First-principles data

At the r²SCAN level, an O atom (neighbours Ga at 1.85 Å (which has 4 O), Ga at 1.87 Å (4 O), Zn at 1.96 Å (4 O)) in low-density a-InGaZnO₄ model with ρ = 5.53 g·cm⁻³ (melt-quench model no. 4, without defects) (remark: not checked against measurements; a learned potential made the glass) shows an initial-state O 1s binding-energy shift (relative to its element's mean in the defect-free film) of 0.46 eV.